With ωB97M-V/SMD//B3LYP-D4 with no outer waters, we obtain for the aqueous [Pt(C₃H₂O₄)(OH)(H₂O)]⁻ ion (square planar, singlet, ligand bound by 2 carboxyl O; ligand, in any protonation state: malonate) a minimum Wiberg bond order between Pt and a carboxyl O of the ligand of 0.34, a largest Wiberg bond index between Pt and a carboxyl O of the ligand of 0.43, a platinum–hydroxo Wiberg bond order (WBO) of 0.49 and a Wiberg bond index between platinum and the aqua ligand of 0.31.